## Mg3Cd3S4Se2 (Cm)
SevenNet-l3i5+D3(BJ) (machine-learned potential) results
lowest ω_opt(Γ) (< 0 if imaginary): 47.99 cm^-1

## cadmium zinc niobium sulfide (CdZnNb2S7) (C2), biaxial ε_∥ = -1.5%, (001) plane
optB88-vdW results
remark: doubtful
average electron effective mass: 1.35 m0

## titanium manganese indium phosphide (Ti3Mn3InP) (Amm2)
PET-OMat-S (machine-learned potential) results
V/N: 14.1 A^3/atom

## CdZnTe2 (P-4m2)
PBE results
remark: without LO-TO splitting
highest Γ-point phonon frequency: 160 cm^-1

## Hf5Zr3Si8 (C2)
PBE results
V/N: 17.3 A^3/atom

## Sr2H2ClBr (P4mm), sheared by +2.25% between the [110] and [001] axes
AM05 results
E_strain: 0.766 meV atom⁻¹
shear stress: 0.532 GPa

## LaSc2S4I (P4/mmm), -3% uniaxial strain along [100]
PBEsol results
remark: without LO-TO splitting
highest Γ-point phonon frequency: 341 cm^-1

## tin oxide (SnO2) (P42/nmc)
r2SCANh results
calculated band-gap energy: 2.35 eV
experiment: SnO2 (P42/mnm): band gap = 3.6 eV (bulk)

## TaN (I41md), -1% biaxial strain in the (001) plane
r²SCAN results
calculated band-gap energy: 0.69 eV
experiment: unstrained TaN (ε, hexagonal B35): band gap = 0 eV (a metal, no gap)

## ThAu2 intermetallic (P6/mmm), pressure: 3 GPa
PBEsol results
D(E) averaged from about 0.2 eV below to about 0.2 eV above E_F: 0.608 states/eV per atom
Voigt–Reuss–Hill shear modulus: 47.11 GPa
VRH-averaged elastic modulus E: 126.8 GPa
c11: 254.7 GPa
c12: 145.9 GPa
c13: 95.22 GPa

## TaSi7C8 (P3m1)
GFN1-xTB (tight binding) results
D(E) averaged from about 0.4 eV below to about 0.4 eV above E_F: 0.167 states/eV per atom

## Hg2Ta2O7 (Fd-3m)
PW91+U results
V/N: 13.6 A^3/atom

## PtNiCu2 intermetallic (Pmm2)
MACE-MPA-0 (machine-learned potential) results
V/N: 12.7 A^3/atom

## indium gallium aluminum oxide (In2GaAlO6) (P-6m2), pressure: 3 GPa
SevenNet-l3i5 (machine-learned potential) results
V/N: 11.4 A^3/atom

## lithium vanadium niobium oxide (Li2VNbO6) (P4/m)
PBEsol results
V/N: 10.3 A^3/atom

## Ge3Br2I4 (P-3m1), biaxial ε_∥ = -1%, (0001) plane
rev-vdW-DF2 results
E_strain: 1.056 meV atom⁻¹
direction-averaged in-plane stress σ_ip (positive for tension): -0.482 GPa